Calculations on a Cs$_{2}$LiFeCl$_{6}$(110) slab [Fm-3m] (10.6 Å film) with HSE12s (remark: not the ground state) yield an E$_{vac}$ − E$_{CBM}$ of 4.9 eV.
With PBEsol+DMFT, we obtain for Mn on the Al site (next to 6 Al and 6 Ti) in r-TiAl$_{2}$ (12.5% Mn) a largest lasting magnetic moment of any d shell in the paramagnetic regime of 2.018 μ_B and a maximum equal-time d-shell moment of 2.706 μ_B.
Calculations on MgAg$_{2}$SiTe$_{2}$S$_{2}$ [C2] with r2SCAN+D4 (remark: doubtful: it includes the strain energy of another functional's geometry) yield an energy of mixing ΔE$_{mix}$ (reference states: MgAg$_{2}$SiTe$_{4}$ and MgAg$_{2}$SiS$_{4}$, both in space group I-42m) of 19.08 meV per atom.
With SevenNet-0 (machine-learned potential), we obtain for HfCuGeSi [P4/nmm] a mean atomic volume of 16 Å³/atom.
With DFT-HSE06, we obtain for Ti on the Nb site (site 3 of 5) in TaNb$_{12}$Sb$_{3}$ [Pmmm] (4.17% Ti) a DOS within ~0.4 eV of E$_{F}$ of 0.584 states/eV per atom.
Calculations on a neutral interstitial Li atom in Y$_{3}$AlO$_{6}$ [R-3] (40-atom cell, from the pure elements) with BLYP (remark: doubtful: it includes the strain energy of another functional's geometry) yield an energy of formation of 2.1 eV.
With DFT-r2SCAN, we obtain for a neutral vacant In site (site 1 of 4) in ordered In$_{0.625}$Al$_{0.375}$N [Pm] (32-atom cell) a total spin magnetic moment of the cell of 3 μ_B and a maximum local spin moment of 0.625 μ_B.
With vdW-DF-C09, we obtain for a Ti$_{2}$Rh(001) slab [I4/mmm] (4.8 Å film) a DOS within ~0.2 eV of E$_{F}$ of 1.582 states/eV per atom.
Calculations on Ga on the Pb site (next to 1 S and 5 Te) in Pb$_{6}$STe$_{5}$ [P-1] (1 in 12) with DFT-HSE06 yield a theoretical largest E$_{g}$ near the Fermi energy of 0.362 eV and a theoretical highest occupied to lowest unoccupied eigenvalue gap of 0.000 eV.
Calculations on a (100) thin film of Sc$_{3}$SiN (about 9 Å thick (on the ordered crystal's own axes), with Lu for the outermost Sc) with HSE03+SOC yield a theoretical electronic band gap of 0.0 eV.
With DFT-r2SCAN, we obtain for a Ba$_{2}$CN$_{2}$Br$_{2}$(010) slab [C2/m] (6.9 Å film) a theoretical E$_{g}$^dir of 3.339 eV.
With DD-r2SCANH, we obtain for Te substituting for S (site 3 of 3) in Cd5ZnS5Se [R3] (1 in 10) a theoretical largest E$_{g}$ near the Fermi energy of 2.121 eV and a theoretical highest occupied to lowest unoccupied eigenvalue gap of 2.121 eV.